DFT results

compound & symmetry & case & method & remark & result \\
\hline
wurtzite Al$_{0.67}$Sc$_{0.33}$N with Mg on 6.25% of the cation sites and compensating vacancies on 2.08% of the N sites & - & stress-free, one quasi-random Al29Sc16Mg3N47 cell & r2SCAN+rVV10 & this method missed its lab check & square of the thickness-mode electromechanical coupling factor k$_t$ 25.0 % \\
diamond cubic silicon & Fd-3m, No. 227 & C$_{\mathrm{Si}}$-Au$_{\mathrm{Si}}$ associate, charge 0, Cs but nearly C3v symmetry, local vibrational mode: the highest of 2 & RPBE at r2SCAN's lattice & - & vibrational wavenumber in the harmonic approximation using a cell with 64 sites and a single k point 675 1/cm \\
polar orthorhombic (Pca21) HfO$_2$ with Si on 6.25% of the cation sites & - & (111) film at 0% biaxial strain, one quasi-random Hf30Si2O64 cell, single domain, axis 1 the long one and 3 along the polarization as counted from fluorite & r2SCAN+rVV10 & - & clamped-ion piezoelectric constant e33 0.52 C/m²; piezoelectric tensor component e33, internal-displacement contribution -2.54 C/m²; clamped-ion elastic stiffness constant c33 468 GPa \\
hydrogen-covered silicon (001) 2×1 surface & - & reaction SiH3(g) + H* → SiH4(g) (abstraction by a radical) at a surface Ge atom next to Si, 2.36 nm² cell & HSE06-D3(BJ)//r2SCAN+rVV10 with a CCSD(T) cluster correction & not checked against measurements & ΔE$_{rxn}$ from the separated reactants to the separated products -0.84 eV; reaction energy ΔE, separated reactants → adsorbed products (before desorption) -1.12 eV; desorption energy of the gaseous product 0.28 eV \\
rhodium silicide (RhSi) & Pnma, No. 62 & isolated [001] wire in vacuum, 0.47 nm in diameter,, 8 atoms per repeat, as Rh4Si4 & PBEsol on rescaled r2SCAN geometries & not checked against measurements; partly reconstructed from the ideal cut & formation energy per atom relative to the parent bulk crystal at 0 K 1.678 eV atom⁻¹; excess energy per unit nominal surface area at 0 K 2.32 J/m2 \\
amorphous Si$_3$N$_4$ with NH$_2$ and NH surface densities of 4.3 and 4.3 nm⁻², respectively & - & surface N atom (bonded to H and Si, and to Si of the adsorbate; 1.1 Å below the adsorbate-free surface's top heavy atom) beside intact adsorbed SiCl4, coverage 0.86 per nm² & r2SCAN ΔSCF on r2SCAN+rVV10 geometries & its lab check passed, but had no case like this; one small patch, and a learned potential made the glass; the surface is metastable, as it has a lower form; a bond of the surface opens & N 1s XPS peak position on a binding-energy scale zeroed at the adsorbate-free surface's vacuum level and calibrated with one measured line 401.66 eV; N 1s core-level shift with respect to the substrate line 0.64 eV; N 1s BE shift from the substrate line (initial-state part only) 0.32 eV; final-state relaxation term in BE(N 1s) − BE(substrate N 1s) 0.32 eV \\
free-standing HfO$_2$ slab (parent phase: monoclinic P21/c, orientation: (010), cation layers: 6) & - & with 1 H2O taken up on each face per 26 Å² cell & r2SCAN+rVV10 & not checked against measurements; sensitive to the arrangement of H & interlayer spacing between cation layers 1 and 2 (numbered from the surface with the higher vacuum level) 2.589 Å; interlayer spacing between cation layers 2 and 3 (numbered from the surface with the higher vacuum level) 2.600 Å; interlayer spacing between cation layers 3 and 4 (numbered from the surface with the higher vacuum level) 2.588 Å; interlayer spacing between cation layers 4 and 5 (numbered from the surface with the higher vacuum level) 2.598 Å; interlayer spacing between cation layers 5 and 6 (numbered from the surface with the higher vacuum level) 2.593 Å \\
the gas-phase dissociative electron attachment e⁻ + MoCpH(CO)2 → MoCp(CO)2 + H⁻ & - & - & r2SCAN-D4//ωB97X-D3(BJ) & not checked against measurements; a ground state's spin is unsure & thermochemical threshold at 0 K 1.99 eV \\
an adlayer of atomic O on Al/Co-terminated CoAl(110) & - & 0.91 nm² cell & r2SCAN+rVV10//rev-vdW-DF2 & not checked against measurements; the surface itself rearranges; the energy of spin polarization is rev-vdW-DF2's; the program warned about an electronic state; the slab's lower magnetic state isn't used & E$_f$ per adsorbate at 13.2 nm⁻² (average, referenced to O$_2$(g)) -3.44 eV \\
substitutional P on the Co sublattice at the Σ5 (310)/[001] STGB in fluorite CoSi$_2$ & - & one solute atom per 0.89 nm² & r²SCAN & not checked against measurements & segregation energy at the most stable site, relative to a substitutional site in bulk CoSi$_2$ (negative = favorable segregation) -0.59 eV \\
gaseous SnF(dmamp)⁻ & - & doublet, rearranged, anion of: (1-dimethylamino-2-methyl-2-propoxo)fluorotin & ωB97X-D3(BJ) & - & ZPVE 5.463 eV \\
gas-phase dissociation Pt(MeCp)Me2⁺ → PtMe2⁺ + MeCp & - & - & ωB97M-V//ωB97X-D3(BJ) & not checked against measurements & dissociation energy (T = 0 K) 3.91 eV \\
gas-phase oxidative addition Ir(C2H4)(acac) + NH3 → IrH(C2H4)(acac)(NH2) & - & acac: acetylacetonate & PBE0-D3(BJ)//ωB97X-D3(BJ) & the same calculation in ωB97M-V missed its lab check on transition metals' reaction enthalpies & enthalpy change from reactants to products at 298 K -119.9 kJ mol⁻¹ \\
pristine RuAl(110) & - & surface Al atom (bonded to 6 Ru and 2 Al, and to W of the adsorbate; 0.3 Å below the adsorbate-free surface's top heavy atom) beside intact adsorbed WCl5, coverage 1.00 per nm² & r2SCAN ΔSCF on r2SCAN+rVV10 geometries & its lab check passed, but had no case like this; its calibration, in a metal, may not carry over; at best metastable, as a reacted form is lower; may include a change of magnetic state & Al 2p3/2 XPS peak position on a Fermi-referenced binding-energy scale calibrated with one measured line 71.39 eV \\
an isolated pair of neutral He and Ne atoms & - & lowest electronic state found, classical scattering by the repulsive part of the potential, by centre-of-mass energy & scalar-relativistic r2SCAN & this method missed its lab check on noble gases' repulsion below 80 eV & diffusion cross section at 100 eV 0.804 Å²; diffusion cross section at 300 eV 0.312 Å²; diffusion cross section at 1000 eV 0.101 Å²; diffusion cross section at 3000 eV 0.0279 Å² \\
second transition state in the aqueous cleavage of the Si-N bond of Si(OH)3-NH2 (a cluster model of silicon nitride) by acid hydrolysis with H3O⁺ & - & 6 further explicit waters, etchant at 1 mol/L, associative path; at this point: H transfer & ωB97M-V/SMD//B3LYP-D4 & - & Wiberg bond index of the Si–N bond to the leaving group 0.45; IAO charge on the central Si atom 1.87 e; IAO-derived partial atomic charge on the N being displaced -0.76 e \\
amorphous indium gallium zinc oxide with an atomic ratio of In:Ga:Zn = 5:1:6 & - & Zn atom (bonded to 4 O; 3.16 Å from the defect) at an O vacancy holding two H (charge 0; as two H on metals; the missing O was bonded to 3 In; nearest metals In at 2.0 Å, In at 2.4 Å, In at 2.5 Å, In at 2.6 Å and In at 3.1 Å) & r²SCAN & not checked against measurements; a learned potential made the glass; includes a lasting rearrangement of the glass; with the core hole its sign may differ & initial-state zinc 1s core-electron binding energy minus its mean value in the film without defects -0.46 eV; Zn 1s binding energy shift without final-state effects, relative to the same atom in the absence of the defect 0.07 eV \\
barium-doped HfO$_2$ in the polar Pca2_1 phase, Ba on 3.12% of cation sites with compensating V_O on 1.56% of O sites & - & (001) film at -3% biaxial strain, one quasi-random Hf31BaO63 cell, uniform polarization reversal through the tetragonal structure & r2SCAN+rVV10 & - & average anion displacement relative to the cations 0.564 Å; effective charge of an anion over its travel -2.05 e \\
wurtzite cadmium selenide & - & point defect Ta$_{\mathrm{Cd}}$, in the growth that favours it most, with chemical potentials relative to the elements of -0.11 eV for Ta and -0.07 eV for Cd & r2SCAN+rVV10 with HSE06 band edges & an unsure finite-size correction; not checked against measurements & formation energy (charge +3, Fermi level at VBM) -0.92 eV \\
Be-substituted m-phase HfO$_2$ (P21/c) with a Be cation fraction of 9.38% and a compensating O-vacancy fraction of 4.69% & - & stress-free, one quasi-random Hf29Be3O61 cell & r²SCAN & not checked against measurements & average high-frequency dielectric constant ε$_∞$ 4.31 \\
dangling bond of N3≡Ga• type near the SiO$_2$ interface with both polar faces of Al$_{0.25}$Ga$_{0.75}$N & - & 0.6 Å into the Al0.25Ga0.75N from interface 1, the metal face, (0001), of Al0.25Ga0.75N against SiO2, total charge 0, reaction: among the atoms of Ga• + HF, a step that breaks O-H and forms O-H & HSE06 + transition-state theory with a kT/h prefactor & one path at one site in one model; a more direct path may be much lower; the reactants have a lower arrangement; not checked against measurements & log10 of the ZPE-corrected forward rate constant in s⁻¹ at 125 °C 0.0; log10 of the ZPE-corrected forward rate constant in s⁻¹ at 400 °C 5.5 \\
amorphous SiO2 with 4.1 OH per nm² & - & reaction C4H10O3P* + H* → C4H10 + HO3P* at a full inhibitor layer of butylphosphonic acid (bound by BuPO3H2 + OH* → PC4H10O3* + H2O; 3.4 per nm²), 1.45 nm² cell & r2SCAN+rVV10 & this method missed its lab check on layers' densities and losses; one patch of a glass that a learned potential made; the slab has a lower form & reaction barrier 3.32 eV \\
anatase TiO2 & I41/amd & interstitial Ru, with the pure elements as reservoirs & HSE06 & a lower state may be missing; a hybrid suits this metal reservoir poorly; not checked against measurements & formation energy (charge +3, Fermi level at VBM) -6.72 eV; formation energy (charge +2, Fermi level at VBM) -4.15 eV \\
SiI$_3$/TiSi(210) adsorption system (Si-terminated surface, crystal axes chosen so that b < c < a) & - & - & RPBE//rev-vdW-DF2 & the same calculation in rev-vdW-DF2 missed its lab check; an adsorbate has partly split; some starts fell apart, so it may be short-lived & ΔE$_{form}$ with HI, SiH$_4$ and H$_2$ gases as the energy reference -2.59 eV \\